Simulation summary

The carbon–carbon complex (C_B–C_B) in h-BN (measured host lattice constants, roughly C2v-symmetric defect with q = +1 and spin quantum number 1/2) was studied in r2SCAN on HSE06 geometries, where its total boron spin population equals 0.19 electrons, its total carbon spin population equals 0.67 electrons and its total nitrogen spin population equals 0.14 electrons.